Crystal & System & Functional & Remark & Vertical CTL from q = -2 to q = -3 with respect to the InAs VBM [eV] & E$_{rel}$ (q: -2 → -3, after the vertical transition) [eV] & Vertical CTL from q = -3 to q = -2 with respect to the InAs VBM [eV] & E$_{rel}$ (q: -3 → -2, after the vertical transition) [eV] & ΔQ (-2/-3) [amu^½ Å] \\
\hline
V_As near the HfO$_2$/InAs(001) interface (In-terminated InAs) & d = 1.9 Å from interface 1 on the InAs side, upper InAs (001) face with cation termination contacting HfO$_2$, 4×In coordination & HSE06 hybrid DFT & one site in one model; one charge is only metastable; includes a wider rearrangement of the stack; not converged with the cell's size; this method missed its lab check; includes rebonding & 1.34 & 0.41 & 0.56 & 0.37 & 6.4 \\